compound; space group; system; theory; remark; result
amorphous In-Ga-Zn oxide (In:Ga:Zn = 2:1:3); -; O atom (bonded to 2 In and 1 Ga at 1.91 to 2.41 Å), defect-free, quenched sample 5; DFT-r2SCAN; "such values missed their lab check; a learned potential made the glass"; "¹⁷O C_Q 5.77 MHz; quadrupolar asymmetry 0.28"
single Pb adatom on uncoated RuAl(110); -; -; rev-vdW-DF2; -; "shortest distance to an Ru atom at the transition state of the lowest-barrier hop 2.57 Å; transition-state height above the clean surface's topmost atom, for the lowest-barrier hop 2.52 Å; net atomic charge from Bader analysis at the saddle of the easiest hop 0.39 e; Hirshfeld spin moment (absolute value) of the diffusing adatom at the top of the lowest hopping barrier 0.00 μB"
free-standing (010) slab of antipolar orthorhombic (Pbca) Hf0.5Zr0.5O2 with 6 cation layers; -; indexed on a 10.0 × 5.2 × 5.1 Å cell, Hf and Zr in alternate planes, with 2 × (O replaced by 2 F) on each face per 51 Å² cell; one-shot HSE06 on r2SCAN+rVV10 orbitals and geometries; "not checked against measurements; the k-mesh can miss a band edge"; "ionization potential (IP) at the face with the higher vacuum level 9.00 eV; ionization energy (IE) on the side with the lower vacuum energy 8.83 eV; electron affinity Eea of the termination with the higher vacuum energy 3.45 eV; electron affinity χ at the face with the lower vacuum level 3.27 eV; calculated energy gap (counting any surface states) 5.56 eV"
2H-tungsten diselenide; -; defect pair of P replacing Se and N replacing Se (PSe–NSe), 2H polytype, at the measured lattice, charge 0, C1 symmetry, local vibrational mode: the 2nd highest of 7; DFT-PBEsol; -; harmonic vibrational frequency 585 cm^-1
β-Si3N4(0001) (NH2: 6.0 nm⁻², NH: 6.0 nm⁻²); -; "etch step (*N)2Si(OH)2 + HF(g) → (*N)SiF(OH)2 + *NH (HF breaking the Si-N back bond; once the site has reacted with 1 H2O; the site also has a dative bond to *NH2), 1.50 nm² cell"; transition-state theory on RPBE//r2SCAN+rVV10; "r2SCAN+rVV10 missed its lab check on barriers; a higher saddle may lie on the way; a lower path may exist; includes the relief of any strain from the step before"; "log10 of the reaction rate per free site in s⁻¹ from the gas phase at 1 Torr and 250 °C -7.3; log10 of the reaction rate per free site in s⁻¹ from the gas phase at 1 Torr and 600 °C -3.3; log10 k (k in s⁻¹, reaction from the adsorbed state, 25 °C) -13.1; log10 k (k in s⁻¹, reaction from the adsorbed state, 250 °C) -2.1; log10 k (k in s⁻¹, reaction from the adsorbed state, 600 °C) 3.9"
gaseous TeBr3; -; name: tellurium tribromide; G0W0@ωB97X-D3(BJ)//ωB97X-D3(BJ); not checked against measurements; "EB of occupied level 1 (numbered from the HOMO, degenerate levels grouped) 8.8 eV; EB of occupied level 2 (numbered from the HOMO, degenerate levels grouped) 9.9 eV; EB of occupied level 3 (numbered from the HOMO, degenerate levels grouped) 10.2 eV; EB of occupied level 4 (numbered from the HOMO, degenerate levels grouped) 10.5 eV; EB of occupied level 5 (numbered from the HOMO, degenerate levels grouped) 10.7 eV; EB of occupied level 6 (numbered from the HOMO, degenerate levels grouped) 10.9 eV"
single H adatom on 1L-MoSe2; -; -; r2SCAN+rVV10; "this method missed its lab check on barriers; it may desorb before it hops"; lowest hopping diffusion barrier 1.099 eV
surface-fluorinated monoclinic HfO2(001) bearing 7.6 bridging fluorine atoms per square nanometer; -; "C atom (bonded to 3 H and Si; one of 3 alike) of intact adsorbed SiMe3(NMe2), coverage 0.95 per nm²"; r2SCAN+rVV10; "one of several forms of this termination; the surface is metastable, as it has a lower form"; "d_C-H 1.09 Å; d_C-Si 1.86 Å; height above the topmost non-hydrogen atom of the adsorbate-free surface 2.3 Å"
bixbyite In2O3; Ia-3; interstitial N, net spin 1 μB at charge +4 and 0 μB at charge +3, in a metastable form at charge +3; DFT-r2SCAN; "the same atoms are lower as another defect; the carrier changes its orbital on the way; one charge would lose its carrier to a band; from an extrapolated curve; such barriers missed their lab check, and real ones can be far lower"; "classical thermal barrier for electron capture from the 1D configuration-coordinate model, starting charge state +4 0.03 eV; non-radiative electron-capture barrier by Marcus theory, starting from charge state +4 0.08 eV"
amorphous SiO2 on an amorphous InGaZnO4 substrate; -; "Ga atom (bonded to 4 O at 1.80 to 2.03 Å; 2.8 Å from the defect's centre; 3.5 Å into the amorphous InGaZnO4 from the interface) at an O vacancy with 2 N in place of 2 O beside it (charge +5; spin moment 1 μB; 1.4 Å into the amorphous InGaZnO4 from the interface) in a stack"; r2SCAN ΔSCF on HSE06 geometries; "atoms' shifts narrowly missed their lab check; one small model of the interface; the mean of any spin-split line; includes a wider rearrangement of the stack; an unsure alignment; atoms move off their sites; the defect has rebonded away from its first site"; EB(Ga 2p, with defect) − EB(Ga 2p, same atom without defect) 1.38 eV
α-cristobalite SiO2(101) surface with 4.9 single silanol groups per nm²; -; "band of the Si-O stretch of OH bonded to Si (mixed with the bend of OH bonded to Si; motion of the slab's own bonds; 5 modes per cell) at the reacting site before the step O-SiMe3* + AlMe3 → O-AlMe2* + SiMe4 (earlier: SiMe3(NMe2) binds at O-H and loses NMe2 as HNMe2), 1.6 nm² cell"; DFT-PBEsol; such values missed their lab check in r2SCAN+rVV10; intensity-weighted harmonic frequency ΣI_iω_i/ΣI_i 903 cm^-1
zinc-blende ZnS; -; defect pair of the Zn vacancy and Cl replacing S (VZn–ClS), charge -1, atom: Zn with 3 S at 2.30 to 2.32 Å and 1 Cl at 2.44 Å, 2.4 Å from the defect; PBEsol ΔSCF on r2SCAN geometries; such values missed their lab check, which had only other elements; Zn 2p core-level shift relative to the perfect crystal 0.00 eV